First-principles data

HfWB2 (Amm2); DFT (r2SCAN); CIELAB lightness L* 79; color coordinate a* 0.00; CIE b* 8; chroma (C*_ab) 8
MnRh2Al3 (P4/mmm); DFT (r2SCAN); CIELAB lightness L* 75; color coordinate a* 0.00; CIE b* 3; chroma (C*_ab) 3